According to hybrid DFT (HSE06), substitutional Sr on the La site adjacent to substitutional Si on the La site in hexagonal lanthanum oxide in P-3m1 (charge +1, spin 1/2, about C1 symmetry, nucleus: La with 7 O at 2.35 to 2.70 Å, 2.7 Å from the atom with the most spin) (remark: a lower, rearranged state exists; the isotropic part lacks core polarization) has an isotropic HFCC for lanthanum-139 of -13.5 MHz and an anisotropic HF constant b of ¹³⁹La (defined by A∥ = a + 2b) of -1.68 MHz.